We ran r2SCAN on Y2VPt3Ge4 [P-4m2] and found that its single-crystal elastic constant C11 is 180 GPa, its single-crystal elastic constant C12 is 99.8 GPa, its single-crystal elastic constant C13 is 122 GPa, its single-crystal elastic constant C33 is 184 GPa, its single-crystal elastic constant C44 is 52.0 GPa and its single-crystal elastic constant C66 is 52.5 GPa.

We ran r2SCAN on Nb6Mo3Fe [P21/m] and found that its dNN(Nb–Fe) is 2.72 angstrom, its dNN(Nb–Mo) is 2.72 angstrom and its minimum Nb–Nb interatomic distance is 2.77 angstrom.

We ran r2SCAN on NdRe2 [P63/mmc] and found that its Re εr at 633 nm wavelength is -4.8 and its imaginary relative permittivity (2nk) at 633 nm is 29.

We ran r2SCAN on V₅As [Cmmm] and found that its vanadium 3d occupation number per atom is 4.0, its V 3d-band center vs. EF (occupied states) is -1.57 eV, its arsenic 4s occupation number per atom is 1.5, its As 4s-band center vs. EF (occupied states) is -12.64 eV, its arsenic 4p occupation number per atom is 3.8 and its As 4p-band center vs. EF (occupied states) is -4.92 eV.